DFT results

tetragonal BaSrTiO4 (space group I4mm), p-type transport | HSE06 + spin-orbit coupling | S at carrier concentration 1e+18 cm⁻³ and T = 600 K: 802 uV/K | S at carrier concentration 1e+19 cm⁻³ and T = 600 K: 603 uV/K | S at carrier concentration 1e+20 cm⁻³ and T = 600 K: 406 uV/K | S at carrier concentration 1e+21 cm⁻³ and T = 600 K: 214 uV/K
tetragonal AgMg2InS4 (space group I-42m) | r²SCAN | wavenumber of the highest-lying longitudinal polar phonon: 391 cm⁻¹
hexagonal Ir6Sn5B2 (space group P-62m) | HSE06 + spin-orbit coupling | intrinsic charge-carrier density (ni, 300 K): 7.9e+20 cm⁻³ | intrinsic charge-carrier density (ni, 600 K): 8.6e+20 cm⁻³ | intrinsic charge-carrier density (ni, 900 K): 9.6e+20 cm⁻³
In3AlAs4 (space group P-43m), holes | r2SCAN + spin-orbit coupling (remark: The undoped crystal's own electrons and holes change the coefficient by 10 μV/K or more up to 10¹⁸ per cm³ at 900 K, and the second set's often at heavier doping and lower temperature too. Those values hang on the gap, and on giving electrons and holes the same relaxation time. r2SCAN usually makes a gap too narrow. HSE06 gives these bands a gap of 0.93 eV) | S at carrier concentration 1e+18 cm⁻³ and T = 300 K: 491 uV/K | S at carrier concentration 1e+19 cm⁻³ and T = 300 K: 296 uV/K | S at carrier concentration 1e+20 cm⁻³ and T = 300 K: 130 uV/K | S at carrier concentration 1e+21 cm⁻³ and T = 300 K: 46 uV/K